Compound, Symmetry, Theory, Remark, Mixing enthalpy with respect to R-3m SrGeH6 and R-3m SrSiH6 [meV atom⁻¹]
Ge1 H12 Si1 Sr2, R-3m, HSE, doubtful: the cell and its end members may not have kept one structure, 0.913